Computed values

At the r2SCAN+rVV10 level, V,N-codoped t-ZrO2 (P42/nmc) with 3.12% V on the cation sublattice and 1.56% N on the anion sublattice (zero stress, one Zr31VO63N special quasirandom structure (SQS)) shows a mean BEC of V of 4.75 e, a mean BEC of Zr of 5.48 e, a mean BEC of O of -2.73 e and a mean BEC of N of -2.72 e.